r2SCAN gives Ta3Nb2Ir (space group Cmmm, orthorhombic) a field gradient Vzz (Ir) of -14.9 ×10²¹ V/m², a field gradient's asymmetry (Ir) of 0.14, a quadrupole coupling size (Ir) of 294 MHz and a highest NQR line (Ir) of 148 MHz.

r2SCAN predicts that PdPtAuB (space group R3m, rhombohedral) has a field gradient Vzz (Au) of -14.4 ×10²¹ V/m², a field gradient's asymmetry (Au) of 0.00, a quadrupole coupling size (Au) of 190 MHz and a highest NQR line (Au) of 95.0 MHz.

r2SCAN predicts that Pt2Ge3 (space group R-3c, rhombohedral) has a field gradient Vzz (Pt) of -5.14 ×10²¹ V/m² and a field gradient's asymmetry (Pt) of 0.00.

r2SCAN predicts that Y3PtAg2In3 (space group P-62m, hexagonal) has a field gradient Vzz (Pt) of 11.5 ×10²¹ V/m² and a field gradient's asymmetry (Pt) of 0.00.

r2SCAN+rVV10 gives La6RuIr2Br3 (space group C2/m) a field gradient Vzz (Ir) of -20.2 ×10²¹ V/m² and a field gradient's asymmetry (Ir) of 0.15.

r2SCAN gives Y2Ir2Zn (space group C2/c, monoclinic) a field gradient Vzz (Ir) of -33.7 ×10²¹ V/m², a field gradient's asymmetry (Ir) of 0.53, a quadrupole coupling size (Ir) of 665 MHz and a highest NQR line (Ir) of 348 MHz.

r2SCAN gives K2PbHgF8 (space group P2/m) a field gradient Vzz (Hg) of -46.4 ×10²¹ V/m², a field gradient's asymmetry (Hg) of 0.46, a quadrupole coupling size (Hg) of 434 MHz and a highest NQR line (Hg) of 224 MHz.

r2SCAN predicts that FePdAu (space group I4mm) has a field gradient Vzz (Au) of 3.46 ×10²¹ V/m², a field gradient's asymmetry (Au) of 0.00, a quadrupole coupling size (Au) of 45.8 MHz and a highest NQR line (Au) of 22.9 MHz.

r2SCAN+U gives HgZnNi2F8 (space group Cmmm, orthorhombic) a field gradient Vzz (Hg) of 11.4 ×10²¹ V/m², a field gradient's asymmetry (Hg) of 0.09, a quadrupole coupling size (Hg) of 107 MHz and a highest NQR line (Hg) of 53.3 MHz.

r2SCAN gives LiHgPO4 (space group P-421m, tetragonal) a field gradient Vzz (Hg) of -45.5 ×10²¹ V/m² and a field gradient's asymmetry (Hg) of 0.00.

r2SCAN predicts that La4IrPtAg2 (space group P2/m) has a field gradient Vzz (Ir) of -6.01 ×10²¹ V/m², a field gradient's asymmetry (Ir) of 0.49, a quadrupole coupling size (Ir) of 118 MHz, a highest NQR line (Ir) of 61.6 MHz, a field gradient Vzz (Pt) of -6.51 ×10²¹ V/m² and a field gradient's asymmetry (Pt) of 0.08.

r2SCAN gives SrLaIr (space group P21/m, monoclinic) a field gradient Vzz (Ir) of -4.24 ×10²¹ V/m², a field gradient's asymmetry (Ir) of 0.29, a quadrupole coupling size (Ir) of 83.7 MHz and a highest NQR line (Ir) of 42.4 MHz.

r2SCAN gives TiRhIrIn (space group I-4m2, tetragonal) a field gradient Vzz (Ir) of 8.17 ×10²¹ V/m², a field gradient's asymmetry (Ir) of 0.00, a quadrupole coupling size (Ir) of 161 MHz and a highest NQR line (Ir) of 80.6 MHz.

r2SCAN gives Sc3Os2Al (space group P4/mmm, tetragonal) a field gradient Vzz (Os) of 2.32 ×10²¹ V/m², a field gradient's asymmetry (Os) of 0.00, a quadrupole coupling size (Os) of 48.3 MHz and a highest NQR line (Os) of 24.1 MHz.

r2SCAN gives ScAu2Zn4 (space group P42/mnm, tetragonal) a field gradient Vzz (Au) of 23.6 ×10²¹ V/m² and a field gradient's asymmetry (Au) of 0.59.

r2SCAN gives ScAu2In (space group P4/mmm) a field gradient Vzz (Au) of -7.28 ×10²¹ V/m² and a field gradient's asymmetry (Au) of 0.00.